An O atom (bonded to 3 Hf at 2.00 to 2.08 Å; 3.1 Å from the defect's centre; 4.4 Å into the monoclinic HfO2(010) from the electrode's outer plane) at interstitial O (1.7 Å into the monoclinic HfO2(010) from the electrode's outer plane) in a stack of O-enriched TiN(001)/monoclinic HfO2(010)/TiN(001) heterostructure (O excess of 3.7 nm⁻²) was studied in LAK ΔSCF on r2SCAN geometries (remark: atoms' shifts narrowly missed their lab check; one small model of the interface; includes a wider rearrangement of the stack), where its core-level O 1s binding-energy shift (relative to the same atom without the defect) equals 0.28 eV.
Si–N bond cleavage by H3PO4 at Si(OH)2-NH in the Si(OH)2NH(SiH2NH) ring (silicon nitride cluster model) in aqueous solution (associative pathway, 3 additional explicit waters, etchant concentration 1 mol/L) was studied in r2SCAN-D4/SMD//B3LYP-D4 (remark: this method missed its lab check; no saddle was found, so a constrained structure stands in for it), where its Gibbs energy of the first transition state relative to the separated reactants (Si-O forms and 3 H transfers, 25 °C) equals 0.3 kJ/mol.
Within r2SCAN on HSE06 geometries, the nitrogen–vacancy complex (N_O–V_O) in hafnon (hafnium silicate) (charge +2, spin 1/2, about Cs symmetry, nucleus: O with 1 Si at 1.63 Å and 2 Hf at 2.13 to 2.28 Å, 2.9 Å from the atom with the most spin, mean of 2 alike) (remark: in a test radical the isotropic part was over 25% off the all-electron value) is found to have an isotropic ¹⁷O hyperfine coupling a of -2.05 MHz and an axial ¹⁷O hyperfine coupling b (A∥ = a + 2b) of -2.47 MHz.
Within rev-vdW-DF2//r2SCAN+rVV10, the reaction SiH2Cl2(g) → SiHCl2* + H* (dissociative adsorption; SiHCl2 goes to the C atom and H to the Si atom) at an atom of a step's edge and a top atom bonded to it (bare C and bare Si) on 4H-SiC(0001) with single-bilayer steps and hydrogen passivation everywhere but the reaction site (surface cell area 2.62 nm²) (remark: r2SCAN+rVV10 missed its lab check on barriers) is found to have an activation barrier (from the adsorbed state) of 0.32 eV, a transition-state energy (relative to the separated reactants) of -0.29 eV, a reverse barrier of 2.20 eV and an overall barrier (largest rise from any state to a later one) of 0.32 eV.
the reaction of adsorbed SiCH3 with adsorbed H to give adsorbed CH4 and adsorbed Si on the Si-terminated (112) surface of tetragonal WSi2 was studied in r2SCAN+rVV10//rev-vdW-DF2 (remark: the same calculation in rev-vdW-DF2 missed its lab check), where its activation barrier from the separately adsorbed reactants equals 2.53 eV.
An antimony-on-silicon substitution (Sb_Si) in sinoite (disilicon dinitride oxide) (charge 0, spin 1/2, about C1 symmetry, nucleus: Si with 1 O at 1.60 Å and 3 N at 1.69 to 1.75 Å, 3.07 Å from the atom with the most spin) was studied in DD-PBE0 on HSE06 geometries, where its net spin on the atom (in its Voronoi cell) equals 0.009 electrons.
The reaction Hf(NMe2)4 → Hf(NMe2)3* + NMe2* (Hf(NMe2)4 = tetrakis(dimethylamido)hafnium) at a full inhibitor layer of butylphosphonic acid (bound by BuPO3H2 → PC4H10O3* + ½ H2; 5.9 per nm²), less one molecule per cell, on clean Mo(110) (1.54 nm² supercell, gas pressure 10 Pa) was studied in transition-state theory on optB88-vdW//r2SCAN+rVV10 (remark: not checked against measurements; a structure isn't fully relaxed; a surface atom is drawn up, over an unknown barrier; from a constrained structure, not a true saddle; the final products' energy is unknown; the inhibitors move aside, over an unknown barrier; the reference layer relaxed to a lower form; with estimated vibrations), where its log10 of the net rate per site in s⁻¹, ignoring competing reactions (150 °C) equals -108.0, its log10 of the net rate per site in s⁻¹, ignoring competing reactions (250 °C) equals -88.6 and its log10 of the net rate per site in s⁻¹, ignoring competing reactions (350 °C) equals -75.4.
the gas-phase dissociative electron attachment e⁻ + CFCl → CCl + F⁻ was studied in PBE0-D3(BJ)//ωB97X-D3(BJ) (remark: not checked against measurements), where its thermochemical threshold energy at 0 K equals 1.67 eV.
Within HSE06 on r2SCAN geometries, a Ga atom (bonded to 5 O; 3.86 Å from the defect) at an O vacancy (charge 0; the missing O was bonded to 3 Ga; nearest metals Ga at 1.6 Å, Ga at 1.6 Å, Ga at 3.0 Å, Ga at 3.1 Å and Ga at 3.8 Å) in glassy Ga2O3 (remark: such values missed their lab check; a learned potential made the glass) is found to have a quadrupole coupling C_Q of ⁷¹Ga of 10.5 MHz.
Interstitial I in W (Im-3m) (most stable site, I next to 9 W, host W displaced off the lattice sites, I taken from I2 gas) was studied in r2SCAN+rVV10 on rescaled r2SCAN geometries (remark: not checked against measurements; the small cell strains the interstitial, raising its energy), where its solution energy (without zero-point energy) equals 14.67 eV and its solution energy (with zero-point energy from r2SCAN) equals 14.71 eV.
Within transition-state theory on rev-vdW-DF2//r2SCAN+rVV10, the reaction RuO4 → RuO4* (in which the surface's Si-N bond parts) at a full inhibitor layer of acetylacetone (enol) (bound by Hacac + NH2* → C5H7O2* + NH3; 3.4 per nm²) on amorphous Si3N4 with 4.3 NH2 and 4.3 NH per nm² (1.16 nm² cell, gas at 10 Pa) (remark: not checked against measurements; from a constrained structure, not a true saddle; its edge-sharing tetrahedra may be unusually reactive; one patch of a glass that a learned potential made; the slab has a lower form; with estimated vibrations) is found to have a log10 of the rate constant of the reaction from the adsorbed state in s⁻¹ (250 °C) of -17.0.
Within PBEsol, interstitial nitrogen diffusion in C54-titanium disilicide (path: the lowest for long-range travel along one line) (remark: a rival form or path lies close; not checked against measurements) is found to have a migration volume (positive if pressure raises the barrier) of -0.6 Å³, a slope of the migration barrier with tensile biaxial strain in the (001) plane of -27 meV/% and a slope of the migration barrier with tensile strain under uniaxial stress along [100] of -21 meV/%.
The etch step (*Si)(*SiH)2SiF + H2O(g) → (*SiH)2SiF(OH) + *SiH (H2O breaking the Si-Si back bond) on hydrogen-terminated silicon (110) with one Si-H bond per top-layer atom (1.25 nm² supercell) was studied in r2SCAN+rVV10 (remark: so low a frequency is only rough), where its lower bound on the transition state's imaginary frequency equals 173 cm-1.
the gas-phase reaction Al(CH3CH(CH3)O)(CH3)2 + Si(OOH)(OSiH3)3 → Al(OOSi(OSiH3)3)(CH3)2 + CH3CH(CH3)OH (second reactant: a molecular model of a hydroperoxide; surface modeled: silica) was studied in collision theory for hard spheres 5 Å across (remark: not checked against measurements; no saddle was found, and the real rate may be far lower), where its log10 of an upper bound on the rate constant in cm³ molecule⁻¹ s⁻¹ (100 °C, high-pressure limit) equals -9.6, its log10 of an upper bound on the rate constant in cm³ molecule⁻¹ s⁻¹ (200 °C, high-pressure limit) equals -9.5, its log10 of an upper bound on the rate constant in cm³ molecule⁻¹ s⁻¹ (300 °C, high-pressure limit) equals -9.5 and its log10 of an upper bound on the rate constant in cm³ molecule⁻¹ s⁻¹ (400 °C, high-pressure limit) equals -9.5.
Within r2SCAN+rVV10, an inhibitor layer of 3-hexyne (bound by hexyne → C6H9* + ½ H2) on clean Ru(0001) (1.57 nm² surface unit cell, packing density 0.6 molecules/nm²) is found to have a mean length of the C-Ru bonds to the surface of 2.18 Å, a mean Bader charge of a molecule's largest adsorbed fragment of -0.67 e and a change in the cell's dipole moment from the uninhibited surface (positive if its positive end points outward) of 0.49 e Å.
Within r²SCAN, in-plane Cl diffusion at the Cu(111)/TiN(111) coincidence interface (N-terminated TiN) (4:3 coincidence cell, rotation angle 30°, TiN strained by -2.4% and -2.4%) (remark: this method missed its lab check; an idealized interface) is found to have an energy of the substitutional Cl above the most stable state of Cl there of 0.19 eV and an energy of the pair of substitutional Cl and a vacancy on Cu sites above the most stable state of Cl there of 0.00 eV.